Simulation summary

Q: What does HSE06 hybrid DFT give for N substituting for Se in Sn4SeTe3 (P2/c) (1 in 4) (remark: doubtful: it includes the strain energy of another functional's geometry)?
A: The substitution energy is 2.5 eV.

Q: What does r²SCAN+D3(BJ) give for a selenium atom occupying a sulfur lattice site (Se(S)) (site 2 of 2) in P2S3SbY6 (P-1, triclinic) (substitution level 1/9)?
A: The substitution energy is 0.5 eV.

Q: What does r2SCAN meta-GGA give for a silicon atom occupying an aluminum lattice site (Si(Al)) in AlCoFe2 (Pmmm, orthorhombic) (substitution level 1/8) (remark: doubtful: it includes the strain energy of another functional's geometry)?
A: The substitution energy is -0.2 eV.

Q: What does GGA-PBEsol give for a barium atom occupying a titanium lattice site (Ba(Ti)) in C15 Co2Ti (substitution level 1/8)?
A: The substitution energy is 4.0 eV.

Q: What does GGA-PBEsol give for an yttrium atom occupying a bismuth lattice site (Y(Bi)) (6-fold site) in pilsenite (Bi4Te3) (substitution level 1/16)?
A: The substitution energy is -2.6 eV.

Q: What does rev-vdW-DF2 give for a mercury atom occupying a zinc lattice site (Hg(Zn)) in At4Au2Zn (P-42m, tetragonal) (substitution level 1/4) (remark: doubtful: it includes the strain energy of another functional's geometry)?
A: The substitution energy is 0.7 eV.

Q: What does r²SCAN+rVV10 give for Zn substituting for Sc in wolframite-type ScTaO4 (P2/c) (1 in 4)?
A: The substitution energy is 8.2 eV.

Q: What does GGA-PBEsol give for an iron atom occupying a manganese lattice site (Fe(Mn)) in Al4Co2Mn (R-3m, rhombohedral) (substitution level 1/6)?
A: The substitution energy is 0.1 eV.

Task: estimate the GGA-PBEsol result for an ytterbium atom occupying an yttrium lattice site (Yb(Y)) (site 1 of 2) in Si3Y (I4/mmm, tetragonal) (substitution level 1/8) (remark: doubtful).
Answer: substitution energy 0.0 eV

Task: estimate the HSE06 hybrid DFT result for a sulfur atom occupying an oxygen lattice site (S(O)) (site 1 of 4) in MgO3Si (Imm2, orthorhombic) (substitution level 1/18) (remark: doubtful: it includes the strain energy of another functional's geometry).
Answer: substitution energy 5.6 eV

Task: estimate the MACE-MPA-0+D3(BJ) (machine-learned potential) result for a sulfur atom occupying a nitrogen lattice site (S(N)) (site 2 of 3) in In4N3P (Pm, monoclinic) (substitution level 1/12).
Answer: substitution energy -0.5 eV

Task: estimate the GGA-PBEsol result for a bromine atom occupying a chlorine lattice site (Br(Cl)) (2-fold site) in tetragonal perovskite Cl3CsSr (substitution level 1/18).
Answer: substitution energy 0.4 eV

Task: estimate the r2SCAN meta-GGA result for a tungsten atom occupying a lead lattice site (W(Pb)) in rock-salt PbS (substitution level 1/16).
Answer: substitution energy 3.3 eV

Q: What does r2SCAN meta-GGA give for an antimony atom occupying a phosphorus lattice site (Sb(P)) (next to 2 P) in HgP2 (P4_32_12, tetragonal) (substitution level 1/32)?
A: The substitution energy is 0.6 eV.

Q: What does r2SCAN meta-GGA give for a gallium atom occupying a germanium lattice site (Ga(Ge)) (site 1 of 3) in ordered Sn0.1875Ge0.1875Si0.625 (Cm, monoclinic) (substitution level 1/6)?
A: The substitution energy is 0.2 eV.

Q: What does MACE-MPA-0+D3(BJ) (machine-learned potential) give for a strontium atom occupying a potassium lattice site (Sr(K)) in ordered K0.5Na0.5LiS (P4mm, tetragonal) (substitution level 1/4)?
A: The substitution energy is -0.8 eV.

Task: estimate the PET-OMat-S (machine-learned potential) result for Li substituting for Cu (site 2 of 3) in CoNi3Cu4 (P4mm) (1 in 16).
Answer: substitution energy -0.2 eV

Task: estimate the GGA-PBEsol result for a tungsten atom occupying a niobium lattice site (W(Nb)) (site 1 of 5) in MoNb14Rh (P4/mmm, tetragonal) (substitution level 1/28).
Answer: substitution energy -0.1 eV

Q: What does GGA-PBEsol give for a tin atom occupying a phosphorus lattice site (Sn(P)) (site 2 of 2) in Al2NP (P3m1, trigonal) (substitution level 1/8) (remark: doubtful)?
A: The substitution energy is 2.6 eV.

Task: estimate the GGA-PBEsol result for a sulfur atom occupying an oxygen lattice site (S(O)) (site 2 of 2) in LiC2HO2 (P-1, triclinic) (substitution level 1/16) (remark: doubtful: the cell isn't fully relaxed).
Answer: substitution energy 3.1 eV

Q: What does SG4 give for Te substituting for Sb (site 1 of 7) in In7GaAsSb7 (Cm) (1 in 21) (remark: doubtful: it includes the strain energy of another functional's geometry)?
A: The substitution energy is -0.1 eV.

Q: What does SOGGA give for a scandium atom occupying an iron lattice site (Sc(Fe)) (next to 4 Fe and 4 Ge) in inverse Heusler CoFe2Ge (substitution level 1/16) (remark: doubtful: it includes the strain energy of another functional's geometry)?
A: The substitution energy is 0.6 eV.

Q: What does SCAN+rVV10 give for Pb substituting for Bi (next to 4 Se and 2 Te) in Bi3TeSe3 (P21/m) (1 in 12) (remark: doubtful: it includes the strain energy of another functional's geometry)?
A: The substitution energy is -0.7 eV.

Task: estimate the r2SCAN meta-GGA result for a platinum atom occupying an iridium lattice site (Pt(Ir)) in IrMo3RuW3 (R3, rhombohedral) (substitution level 1/4).
Answer: substitution energy 0.2 eV

Task: estimate the MACE-MPA-0 (machine-learned potential) result for a palladium atom occupying a ruthenium lattice site (Pd(Ru)) (site 1 of 2) in Al4CoNiRu2 (P4/mmm, tetragonal) (substitution level 1/8).
Answer: substitution energy -0.2 eV

Task: estimate the r2SCAN meta-GGA result for a selenium atom occupying an arsenic lattice site (Se(As)) (site 2 of 6) in ordered In0.375Ga0.625P0.25As0.75 (Cm, monoclinic) (substitution level 1/18) (remark: doubtful).
Answer: substitution energy 0.3 eV

Task: estimate the AM05 result for a scandium atom occupying a platinum lattice site (Sc(Pt)) in Al3Pt2 (P-3m1, trigonal) (substitution level 1/18) (remark: doubtful: it includes the strain energy of another functional's geometry).
Answer: substitution energy 3.7 eV

Task: estimate the r2SCAN meta-GGA result for Sc substituting for Hf in HfNi2Cu (I4/mmm) (1 in 8).
Answer: substitution energy 0.2 eV

Task: estimate the HSE06 hybrid DFT result for C substituting for B in a sheet of BSe (1 in 32) (remark: doubtful: it includes the strain energy of another functional's geometry).
Answer: substitution energy 3.7 eV

Task: estimate the r²SCAN+SOC result for a zinc atom occupying a gallium lattice site (Zn(Ga)) in CGaHf2 (P6_3/mmc, hexagonal) (substitution level 1/8) (remark: doubtful: it includes the strain energy of another functional's geometry).
Answer: substitution energy 1.0 eV

Q: What does GGA-PBEsol give for a germanium atom occupying a sulfur lattice site (Ge(S)) (3-fold site) in chalcostibite CuS2Sb (Pnma, orthorhombic) (substitution level 1/16) (remark: doubtful)?
A: The substitution energy is 1.9 eV.

Q: What does GGA-PBEsol give for a vanadium atom occupying a titanium lattice site (next to 8 Mn) in FeMn3Ti4 (P4/mmm, tetragonal) (substitution level 1/16)?
A: The substitution energy is -0.2 eV.